The (100) surface of CaPd4As2 (P42/mnm) was studied in DFT (r2SCAN), where its surface energy equals 1.14 J/m².
Within Boltzmann equation in PET-MAD, on a structure that the potential relaxed and DFT didn't, orthorhombic Ga$_{3}$AsTe$_{3}$ (Amm2, orthorhombic) (temperature: 300) is found to have an average lattice thermal conductivity at 300 K from the Boltzmann transport equation with a machine-learned potential of 2.52 W/m·K, a phonon thermal conductivity in the direction of highest conductivity at 300 K from Boltzmann transport calculations with an ML potential of 4.23 W/m·K, a lattice thermal conductivity along the least conductive direction at 300 K (BTE, machine-learned potential) of 1.37 W/m·K, a MLIP-based Boltzmann-transport lattice thermal conductivity anisotropy (highest/lowest direction) at 300 K of 3.08, an isotropic average of κ$_{l}$ at 300 K in the absence of isotopic disorder (MLFF-based Boltzmann transport calculation) of 2.55 W/m·K and a MLIP-predicted mean relative line width of the phonon modes at 300 K from the Peierls-Boltzmann equation of 1.70 %.
Within HSE06+D3, orthorhombic CdZnS$_{2}$ (Pna2$_{1}$, orthorhombic) is found to have a theoretical direct gap E$_{g}$^dir of 2.79 eV, a crystal density of 4.63 g/cm3 and an E$_{hull}$ (compound itself excluded from the hull) of 4 meV atom⁻¹.
Within DFT (r2SCAN), a (211)-oriented surface of cubic Y$_{4}$C$_{3}$ (I$\bar{4}$3d, cubic) (remark: may be polar) is found to have a surface energy of 1.48 J/m².
Within hybrid DFT (HSE06), triclinic ZrTi$_{2}$O$_{6}$ (P1, triclinic) is found to have a theoretical bandgap of 4.37 eV.
monoclinic Tl$_{2}$In$_{10}$Sn$_{3}$Te$_{19}$ (C2, monoclinic) was studied in r2SCAN+rVV10, where its crystal density equals 5.89 g/cm3, its E$_{hull}$ (compound itself excluded from the hull) equals 28 meV atom⁻¹ and its cohesive energy equals 3.00 eV/atom.
rhombohedral LaCu$_{3}$Mo$_{6}$As$_{2}$S$_{6}$ (R$\bar{3}$, rhombohedral) was studied in DFT (r2SCAN), where its bulk modulus K equals 107 GPa.
Within PBE0, tetragonal SrHfO$_{3}$ (P4mm, tetragonal) is found to have a mean atomic volume of 14.0 Å3/atom.
Within DFT (r2SCAN), a (10$\bar{1}$4)-oriented surface of rhombohedral NaZrSe$_{2}$ (R$\bar{3}$m, rhombohedral) is found to have a work function Φ of 3.47 eV.
rhombohedral LiCrO$_{2}$ (R$\bar{3}$m, rhombohedral) (temperature: 300) was studied in Boltzmann equation in PET-OMat, on a structure that the potential relaxed and DFT didn't, where its coherence fraction κ$_{C}$/κ$_{L}$ at 300 K (MLIP, BTE) equals 4.39 %, its 4ph share of the total scattering rate of heat-carrying phonons at 300 K (phonon BTE with an ML potential) equals 24.1 %, its MFP below which phonons contribute 50% of κ$_{lat}$ at 300 K (ML potential, BTE) equals 8.8 nm, its aa component of the lattice thermal conductivity tensor at 300 K (phonon Boltzmann equation, ML interatomic potential) equals 10.12 W/m·K, its lattice contribution to the thermal conductivity along b at 300 K (Boltzmann transport, ML interatomic potential) equals 10.12 W/m·K and its lattice thermal conductivity along the c axis at 300 K (BTE, MLIP) equals 3.54 W/m·K.
Within HSE06+D3, tetragonal CsZnInAs$_{2}$ (P4$_{2}$/mmc, tetragonal) is found to have a magnetization M of 0.00 μ_B/atom.
Within r2SCAN+rVV10, monoclinic Na$_{2}$InGaSn$_{4}$ (P2$_{1}$, monoclinic) is found to have a mean atomic volume of 28.0 Å3/atom.
Within hybrid DFT (HSE06), monoclinic Ba$_{2}$GeO$_{4}$ (P2$_{1}$/c, monoclinic) (temperature: 300) is found to have a BTE-predicted c-direction phonon thermal conductivity κ$_{ph}$ at 300 K in HSE06 of 0.85 W/m·K.
Within a learned potential, quasi-harmonic to first order, on a structure that the potential relaxed and DFT didn't, cubic Mg$_{3}$TiNi$_{8}$Ga$_{3}$Ge (Pm$\bar{3}$m, cubic) is found to have an average linear thermal expansion coefficient at 300 K (machine-learning potential) of 15.7 ×10⁻⁶ K⁻¹, an average linear CTE (300–1000 K, MLIP) of 16.5 ×10⁻⁶ K⁻¹, an average Grüneisen parameter at 300 K from a machine-learning potential of 2.11, a thermal pressure coefficient at 300 K from a machine-learning potential of 6.41 MPa/K, an α$_{a}$(300 K) from a machine-learned interatomic potential of 15.7 ×10⁻⁶ K⁻¹ and a linear thermal expansivity parallel to b at T = 300 K (machine-learned force field) of 15.7 ×10⁻⁶ K⁻¹.
Within r2SCAN+rVV10, tetragonal Zn$_{2}$CoS$_{3}$ (I$\bar{4}$m2, tetragonal) is found to have a mean atomic volume of 18.9 Å3/atom.
Within DFT (r2SCAN), orthorhombic Te$_{2}$SeO$_{7}$ (Pmn2$_{1}$, orthorhombic) is found to have a high-frequency dielectric constant of 3.97.